amorphous SiC:H dielectric whose H atomic fraction is 42% (represented by Si40C44H60), reaction Si-H + H2S → Si-SH + H2 of one molecule with one Si-H bond, one typical 1.51 Å Si–H bond, bonded neighbours: 1 H and 3 C for the target Si, 1 Si for the outgoing H
functional: transition-state theory on r²SCAN+rVV10
remark: not checked against measurements; the glass is a bond-switching model; may be several orders of magnitude too high; no tunnelling or back reaction
common logarithm of the rate constant in s⁻¹ at T = 25 °C, given a molecule neighboring the bond: -28.1
log10 per-bond rate (s⁻¹, equilibrated with 1 bar of gas, 25 °C): -39.3

hexagonal lanthanum oxide (P-3m1, no. 164), Zr-Hf pair (Zr_La–Hf_La), charge +1, spin 1/2, about Cs symmetry, nucleus: Hf with 6 O at 2.12 to 2.14 Å, part of the defect, 4.0 Å from the atom with the most spin
functional: HSE06
remark: this charge is never the stable one; the isotropic part lacks core polarization
hafnium-177 hyperfine interaction tensor eigenvalue closest to zero: 17.1 MHz
hafnium-177 hyperfine interaction tensor eigenvalue with the middle absolute value: 17.3 MHz
principal component of A(¹⁷⁷Hf) with the largest absolute value: 18.9 MHz